Computed values

formula & symmetry & method & average volume per atom [Å3/atom] \\
\hline
In2PAs & Cm & SevenNet-l3i5 (machine-learned potential) & 28 \\